Crystal, Symmetry, Case, Theory, Remark, Result
CdZn3Te4, P3m1, +1% uniaxial strain along [0001], PBE+D4, -, strain-induced change in total energy 0.723 meV/atom; uniaxial normal stress (compression negative) 0.779 GPa
TiVN2, "Pmm2, No. 25", +1% biaxial strain in the (010) plane, GFN1-xTB (tight binding), -, "strain-induced change in total energy 2.228 meV/atom; average in-plane normal stress (+ tensile, − compressive) 3.649 GPa"
ZrS2, -, "nanosheet, +4% uniaxial strain along a shortest lattice vector, other dimensions held", GGA-PBE, -, strain-induced change in total energy 13.34 meV/atom; 2D uniaxial stress σ (positive in tension) 2.681 N/m
SrPbZrTiO6, "P4mm, No. 99", -1.5% uniaxial strain along [001], MACE-MPA-0 (machine-learned potential), -, strain-induced change in total energy 0.769 meV/atom; uniaxial normal stress (compression negative) -1.281 GPa
TiNbO4, "I-4m2, No. 119", +0.8% biaxial strain in the (001) plane, CHGNet 0.3.0 (machine-learned potential), -, "strain-induced change in total energy 0.957 meV/atom; average in-plane normal stress (+ tensile, − compressive) 1.432 GPa"
Ca2FeO3Cl, -, "sheet, -2% biaxial strain in its plane", SevenNet-0 (machine-learned potential), -, strain-induced change in total energy 7.399 meV/atom; average in-plane stress (tensile positive) -5.748 N/m
C11b Cr2Al, "I4/mmm, No. 139", +1% uniaxial strain along [110], CHGNet 0.3.0 (machine-learned potential), -, strain-induced change in total energy 0.501 meV/atom; uniaxial normal stress (compression negative) 1.215 GPa
high quartz (SiO2), -, -2.4% biaxial strain in the (0001) plane, PET-OMAD-S (machine-learned potential), -, "strain-induced change in total energy 6.712 meV/atom; average in-plane normal stress (+ tensile, − compressive) -3.218 GPa"
RuCoNi2Si8, P2/m, -2% biaxial strain in the (001) plane, PET-OMat-S (machine-learned potential), -, "strain-induced change in total energy 4.992 meV/atom; average in-plane normal stress (+ tensile, − compressive) -2.702 GPa"
NaSr3BiO6, "R-3c, No. 167", "+2.4% uniaxial strain along [1-100], other dimensions held", GGA-PBE, -, strain-induced change in total energy 2.967 meV/atom; uniaxial normal stress (compression negative) 2.725 GPa
MgZnO2, "P3m1, No. 156", +0.5% biaxial strain in the (0001) plane, PET-OMat-S (machine-learned potential), -, "strain-induced change in total energy 0.391 meV/atom; average in-plane normal stress (+ tensile, − compressive) 1.001 GPa"
cubic BaSnO3, Pm-3m, "+3% biaxial strain in the (111) plane, other dimensions held", r²SCAN, doubtful, strain-induced change in total energy 26.84 meV/atom
SnSi3, P3m1, +1.2% uniaxial strain along [1-100], GFN1-xTB (tight binding), -, strain-induced change in total energy 0.948 meV/atom; uniaxial normal stress (compression negative) 1.075 GPa
SrSbSe2F, "P4/nmm, No. 129", -2.4% biaxial strain in the (001) plane, r²SCAN+D3(BJ), -, "strain-induced change in total energy 11.09 meV/atom; average in-plane normal stress (+ tensile, − compressive) -3.242 GPa"
InAlNSb, "Cm, No. 8", +2% biaxial strain in the (010) plane, GGA-PBEsol, "doubtful: the k-mesh, or the interpolation on it, may be too coarse", "strain-induced change in total energy 3.369 meV/atom; average in-plane normal stress (+ tensile, − compressive) 1.299 GPa"
4H-SiC, -, -0.5% biaxial strain in the (10-10) plane, Tersoff (force field), -, "strain-induced change in total energy 0.917 meV/atom; average in-plane normal stress (+ tensile, − compressive) -2.940 GPa"
GeSc2SeTe3, "Imm2, No. 44", +3% uniaxial strain along [001], PET-OMAD-S (machine-learned potential), -, strain-induced change in total energy 5.288 meV/atom; uniaxial normal stress (compression negative) 1.821 GPa
GeSi4C5, "I-4m2, No. 119", "+2.4% uniaxial strain along [110], other dimensions held", LDA, -, strain-induced change in total energy 7.429 meV/atom; uniaxial normal stress (compression negative) 9.495 GPa
Fe3In2, "R-3m, No. 166", +0.5% biaxial strain in the (0001) plane, PET-OMat-S (machine-learned potential), -, "strain-induced change in total energy 0.534 meV/atom; average in-plane normal stress (+ tensile, − compressive) 1.043 GPa"
rhombohedral LaAlO3, "R-3c, No. 167", -2% biaxial strain in the (0001) plane, GGA-PBEsol, -, "strain-induced change in total energy 12.80 meV/atom; average in-plane normal stress (+ tensile, − compressive) -9.460 GPa"
rock-salt SnTe, Fm-3m, -2% biaxial strain in the (001) plane, GGA-PBEsol, -, "strain-induced change in total energy 11.71 meV/atom; average in-plane normal stress (+ tensile, − compressive) -3.174 GPa"
orthorhombic Sr2Si, -, -0.75% biaxial strain in the (010) plane, GGA-PBE, -, "strain-induced change in total energy 0.867 meV/atom; average in-plane normal stress (+ tensile, − compressive) -0.394 GPa"
Fe7Ni, C2/m, -1% biaxial strain in the (001) plane, EAM (force field), -, "strain-induced change in total energy 3.079 meV/atom; average in-plane normal stress (+ tensile, − compressive) -4.328 GPa"
BaZrSb6, C2/m, +2.4% biaxial strain in the (001) plane, GGA-PBE, -, "strain-induced change in total energy 5.042 meV/atom; average in-plane normal stress (+ tensile, − compressive) 1.015 GPa"